First-principles data

## Lu1 Se4 Ta1 (P2/c, #13)
HSE03 results
average volume per atom: 24.5 Å3/atom

## Ba1 I6 La1 Na1 (P3, #143)
HSE results
average volume per atom: 38.7 Å3/atom

## Ta2CoNi3 (R-3m)
SevenNet-l3i5 (machine-learned potential) results
average volume per atom: 12.8 Å3/atom

## As2 Ga1 In2 Sb1 (I-4m2, #119)
PET-MAD-S 1.6 (machine-learned potential) results
average volume per atom: 28.5 Å3/atom

## Al1 N3 Sc2 (I4/mmm, #139), (001) plane strained biaxially by +1%
r²SCAN results
average volume per atom: 10.7 Å3/atom

## tetragonal strontium hafnium oxide, (001) plane strained biaxially by +2%
optB88-vdW results
average volume per atom: 14.2 Å3/atom

## Ac2 Al1 In1 Te4 (Pm, #6)
r²SCAN+SOC results
average volume per atom: 33.1 Å3/atom

## KBaP (F-43m)
GGA-PBEsol results
average volume per atom: 35.6 Å3/atom

## Co1 Ni1 Sc2 Zn2 Zr2 (I4mm, #107)
MS-B86bl results
average volume per atom: 17.2 Å3/atom

## Al3 As2 Ga1 N2 (Cmm2, #35)
PET-OMat-S (machine-learned potential) results
average volume per atom: 16.3 Å3/atom

## Ag2GaBSe4 (I-4)
r²SCAN results
average volume per atom: 22.0 Å3/atom

## F1 H2 Na3 (Immm, #71)
PBE0-1/3+SOC results
average volume per atom: 13.2 Å3/atom